optB88-vdW//rev-vdW-DF2 gives CCCHCHO* + O* → CCCHCO* + OH* on Cu(111) (remark: the same calculation in rev-vdW-DF2 missed its lab check) an activation barrier from the separately adsorbed reactants of 1.55 eV.
optB88-vdW//rev-vdW-DF2 in VASP predicts that fluorite-type cobalt disilicide has an energy of formation of -0.36 eV/atom. As measured, it has a formation enthalpy of -102.93 kJ/mol.
r2SCAN-D4/SMD//B3LYP-D4 predicts that the reaction of HCl with SiH2(GeH3)–GeH3 (model compound for SiGe) that cleaves the Si–Ge linkage in aqueous solution (extra explicit H2O: 3, etchant: 1 mol/L, preassociated, pathway: direct, no adduct) (remark: this method missed its lab check; the change with temperature is unreliable; rough, as its top isn't a saddle; ωB97M-V's barriers for Ge and SiGe are far above those from measured etch rates) has a log10 of the Eyring rate per bond in s⁻¹ (80 °C, 1 mol/L of preassociated etchant) of -5.7.
r2SCAN+rVV10 gives a T-phase (P42/nmc) Hf0.5Zr0.5O2 (110) film with 6 layers of metal ions and vacuum on both sides (indices based on a 3.6 × 3.6 × 5.2 Å unit cell, layered Hf/Zr ordering, bare surfaces) (remark: not checked against measurements; it may have no barrier to the lower form; only metastable) a mean cation Bader charge in cation layer 1 (counted from the surface, mean of both faces) of 2.60 e, a mean cation Bader charge in cation layer 2 (counted from the surface, mean of both faces) of 2.67 e and a mean cation Bader charge in cation layer 3 (counted from the surface, mean of both faces) of 2.67 e.
ωB97M(2)//PBE0-D3(BJ) gives the gas-phase reaction WOI → WO + I (remark: not checked against measurements; spin-orbit coupling is treated only roughly; a ground state's spin is unsure) a reaction enthalpy at 298 K of 306.3 kJ/mol.
RPBE//r2SCAN+rVV10 predicts that the etch step (*Si)2(*SiH)SiH + H2O(g) + NH3(g) → (*Si)2(*SiH)Si(OH) + H2(g) + NH3(g) (H2O replacing H, with NH3 as the proton's relay) on Si(100)-(2×1), with one H on each dimer atom (1.18 nm² cell) (remark: not checked against measurements) has a co-adsorption energy of both molecules before reaction (negative if bound) of 0.03 eV, a reaction energy (from the separated reactants to the separated products) of -0.39 eV, a reaction energy (from the separated reactants to the adsorbed products, before desorption) of -0.16 eV and a desorption energy of both gaseous products of -0.23 eV.
r2SCAN+rVV10 gives a shorted capacitor of wurtzite Al0.67Sc0.33N (0001) on Ti-ended TiN(111) and under Ru(0001) (8 cation planes thick, ordered alloy with zigzag chains of the rarer cation, rock-salt TiN and hcp Ru strained to fit the film, abrupt single-domain model, polarized away from the top interface, at the interface that the polarization points toward) (remark: not checked against measurements; the bottom electrode is strained by up to 5.6%) an areal density of contacts from the film's Sc to the electrode's Ti of 25.3 per nm², a shortest length of contacts from the film's Sc to the electrode's Ti of 2.78 Å, a mean length of contacts from the film's Sc to the electrode's Ti of 3.68 Å, an areal density of contacts from the film's Al to the electrode's Ti of 21.7 per nm², a shortest length of contacts from the film's Al to the electrode's Ti of 2.99 Å and a mean length of contacts from the film's Al to the electrode's Ti of 3.01 Å.
HSE06 at r2SCAN's lattice gives the As_Si–N_O center in alpha-quartz silicon(IV) oxide (q = +1, point group C1) a bond length N-Si (at the defect) of 1.764 Å.
r2SCAN+rVV10 gives the reaction Ga(HCOO)2* + F* + HCOOH(g) → Ga(HCOO)3* + HF(g) at a top Ga atom (originally bonded to 3 F and 2 O) on fluorinated β-Ga2O3(010), with 11.6 F per nm² (1.37 nm² cell) (remark: not checked against measurements; a state may be metastable; the surface is metastable, as it has a lower form) a reaction energy of the ligand's uptake of 0.09 eV.
RPBE ΔSCF on r2SCAN+rVV10 geometries gives an O atom (in CO; bonded to C) of the adsorbed product of the step CoCp(CO)2 → Co(C5H5)(CO)* + CO* on bare Rh(111) slab (adsorbed at an areal density of 1.01/nm²) (remark: its lab check passed, but had no case like this; the product may have lower forms) a core-level O 1s binding energy (from the Fermi level, calibrated to one measured line) of 530.43 eV.
HSE predicts that an O vacancy near the interface of Al2O3 on 4H-SiC(0001) (2.2 Å into the amorphous Al2O3 from interface 2, the C face, (000-1), of 4H-SiC against Al2O3, at a site bonded to 3 Al) (remark: one site in one model; a metastable level; includes a wider rearrangement of the stack; not converged with the cell's size; a lower structure may be missing; this method missed its lab check; includes rebonding) has a vertical level above valence band of 4H-SiC (charge +2 to +1) of 3.00 eV, a relaxation energy after the vertical transition (charge +2 to +1) of 1.26 eV, a vertical level above valence band of 4H-SiC (charge +1 to +2) of 0.34 eV, a relaxation energy after the vertical transition (charge +1 to +2) of 1.40 eV and a mass-weighted displacement ΔQ between the charge states (+2/+1) of 3.9 amu^½ Å.
transition-state theory on r2SCAN+rVV10 (no better than guessing on published processes) gives the initial uptake of MoCl5 after the inhibitor (dimethylamino)trimethylsilane (100 Pa; a full layer wherever it stays) on bare Co(0001) surface relative to amorphous SiO2 with 4.1 OH nm⁻² (at 10 Pa precursor) (remark: this method missed its lab check on sticking probabilities; first steps on ideal surfaces, not a film's selectivity; one patch of a glass that a learned potential made; the slab has a lower form; this approach missed its lab check on selectivity; uptake on Co(0001) is rough) a log10 of the uptake rate on Co(0001) over that on SiO2 (250 °C) of 16.2.
RPBE ΔSCF on r2SCAN+rVV10 geometries predicts that an F atom (bonded to W, and to Mo of the surface; one of 2 alike) of intact adsorbed WF6 on Mo(110), with half a layer of O in threefold hollows (2×1) (coverage 0.89 per nm²) (remark: its lab check passed, but had no case like this) has a core-level F 1s binding energy (from the Fermi level, calibrated to one measured line) of 684.31 eV.
PBE0-D3(BJ)//ωB97X-D3(BJ) predicts that the gas-phase dissociation SnMe(OH)3 → SnMe(OH)2 + OH (remark: not checked against measurements) has a bond dissociation energy at 0 K of 3.77 eV.
r2SCAN ΔSCF on r2SCAN+rVV10 geometries gives a surface Ti atom (bonded to 5 N, and to P of the adsorbate; 0.1 Å below the adsorbate-free surface's top heavy atom) beside intact adsorbed PH3 on pristine TiN(100) (adsorbed at an areal density of 0.86/nm²) (remark: its lab check passed, but had no case like this; its calibration, in a metal, may not carry over) a core-level Ti 2p3/2 binding energy (from the Fermi level, calibrated to one measured line) of 454.74 eV.
GGA-PBEsol gives randomly distributed N interstitials in W (wolfram) (Im-3m, No. 229) (defect-to-lattice-site ratio 12.0:100) a density of 18.8 g/cm³ and a volume change from the perfect crystal with as many sites (uncertain by 0.5 points or more) of 5.5 %.
r2SCAN-D4//PBE0-D3(BJ) gives the gas-phase reaction MoOF4 + SiH4 → Mo(O)HF3 + SiH3F (remark: not checked against measurements) a reaction enthalpy at 298 K of 11.7 kJ/mol.
a collision-limit estimate on r2SCAN-D4//PBE0-D3(BJ) with Lindemann falloff predicts that the gas-phase reaction Ru(CH3)Cp(CO)2 → Ru(CH3)Cp(CO) + CO (remark: not checked against measurements) has a log10 of an upper bound on the rate constant in s⁻¹ (300 °C, in 100 Pa of N2) of -2.6.
ωB97M-V/SMD//B3LYP-D4 with 12 explicit outer waters predicts that the reaction [Cu(C2H7NO)(H2O)4]²⁺ ⇌ [Cu(C2H7NO)(OH)(H2O)2]⁺ + H2O + H⁺ in aqueous solution (ligand, in any protonation state: ethanolamine) (remark: this method missed its lab check; the method's mean absolute error on like measurements is 1.6 log units) has a pKa at 25 °C of 7.0 and a standard Gibbs energy of reaction at 25 °C of 39.9 kJ/mol.
PBEsol ΔSCF on r2SCAN+rVV10 geometries predicts that a surface O atom (bonded to 3 Al, and to Si of the adsorbate; 0.1 Å below the adsorbate-free surface's top heavy atom; one of 3 alike) beside reacted SiH2 (split into Si (on O) and 2 × H (on Al)) on clean α-Al2O3(0001) slab (adsorbed at an areal density of 0.73/nm²) (remark: its lab check passed, but had no case like this; other products may be lower) has a core-level O 1s binding energy (from the vacuum level of the adsorbate-free surface, calibrated to one measured line) of 536.34 eV and a core-level O 1s binding-energy shift (relative to the substrate's own line) of 0.87 eV.
r2SCAN+rVV10 gives polar orthorhombic (Pca21) ZrO2 with Al on 6.25% of the cation sites and W on 3.12% of the cation sites (stress-free, one quasi-random Zr29Al2WO64 cell, single domain, axis 1 the long one and 3 along the polarization as counted from fluorite) (remark: not checked against measurements) a piezoelectric constant e33 of -2.29 C/m², a piezoelectric constant e31 of -2.55 C/m², a piezoelectric constant e32 of -2.43 C/m², a piezoelectric constant e15 of -0.38 C/m² and a piezoelectric constant e24 of 0.94 C/m².
harmonic transition-state theory on rev-vdW-DF2 gives the reaction Al(CH3)2Cl* → Al(CH3)2* + Cl* on Al-terminated θ-CuAl2(001) precovered with 2.2 acac per nm² (1.83 nm² cell, acac: acetylacetonate) (remark: this method missed its lab check on clean surfaces' barriers; the layer has a lower arrangement that the search missed; the saddle has no imaginary mode on a rigid slab; the surface itself rearranges; any barrier to entering the layer is left out; may be too fast, as any rise to the separated fragments isn't counted) a log10 of the reaction probability per collision from the gas (300 °C, if the layer doesn't block it) of -0.6.
HISS gives a Si dangling bond (Si₂Ge back-bonds) near the interface of HfO2/SiO2 with Si0.75Ge0.25(001) strained to the Si lattice (0.4 Å into the Si0.75Ge0.25 from interface 1, the upper (001) face of Si0.75Ge0.25 against SiO2, total charge 0, reaction: among the atoms of Si• + HF, a step that breaks Ge-Si, Hf-F and O-H and forms Si-F and Si-H) (remark: one path at one site in one model; a more direct path may be much lower; not checked against measurements) an energy of the transition state relative to the neutral dangling bond alone and HF in the gas of 1.34 eV.
r2SCAN ΔSCF on HSE06 geometries predicts that an O atom (bonded to 1 Sn at 1.97 Å, 1 In at 2.15 Å and 2 Zn at 2.15 to 2.25 Å; bonded to the added Sn; 3.6 Å into the amorphous InGaZn4O7 from the interface) at Sn on Zn's site with added H (charge +3; 3.3 Å into the amorphous InGaZn4O7 from the interface) in a stack of a-Al2O3 on a-InGaZn4O7 (remark: atoms' shifts narrowly missed their lab check; one small model of the interface) has a core-level O 1s binding-energy shift (relative to the mean line inside the amorphous InGaZn4O7 without the defect) of 1.32 eV.